DFT results

MN15 predicts that Mg2AuGaSe4 (I-42m) (at 4 GPa) has a computed bandgap of 3.54 eV.

HSE gives rhombohedral C3 Mo1 Nb1 Ta2 (R3m) a computed bandgap of 0.00 eV.

r²SCAN predicts that cubic Al1 Cu1 Ni1 Ti1 (F-43m) (-0.5% biaxial strain in the (001) plane) has a computed bandgap of 0.00 eV.

HSE predicts that tetragonal Si2 Ti1 Zr2 (P4/mbm) (on the lattice of TiTa2Si2) has a computed bandgap of 0.00 eV.